| Compound | Space group | System | Functional | Remark | Quadrupole coupling eQVzz/h of ²⁷Al [MHz] | Net spin on the atom (in its Voronoi cell) [electrons] |
|---|---|---|---|---|---|---|
| alpha-Al2O3 | - | La–Ga defect pair (La_Al–Ga_Al), charge +1, spin 1/2, about C1 symmetry, nucleus: Al with 6 O at 1.79 to 2.04 Å, 2.0 Å from the atom with the most spin | r2SCAN on HSE06 geometries | - | 5.26 | -0.006 |
| wurtzite AlN | - | Hf–Ca defect pair (Hf_Al–Ca_Al), charge +1, spin 1/2, about C1 symmetry, nucleus: Al with 4 N at 1.85 to 1.90 Å, 1.9 Å from the atom with the most spin, the lower in isotropic coupling's size of 2 such | DD-PBE0 on HSE06 geometries | - | 6.01 | -0.004 |
| HfO2 | Pca21 | Al on Hf's site next to a vacancy of O, charge +2, spin 1/2, on the O site with 4 Hf at a mean 2.18 Å, about C1 symmetry, nucleus: Al with 6 O at 1.92 to 1.96 Å, part of the defect, 1.93 Å from the atom with the most spin | DD-PBE0 on HSE06 geometries | the electron may be partly the host's own | 2.88 | -0.009 |
| monoclinic ZrO2 | P21/c, monoclinic | Si–Al defect pair (Si_Zr–Al_Zr), charge 0, spin 1/2, about C1 symmetry, nucleus: Al with 6 O at 1.87 to 2.02 Å, part of the defect, 4.98 Å from the atom with the most spin | DD-PBE0 on HSE06 geometries | a lower, rearranged state exists | 5.84 | 0.000 |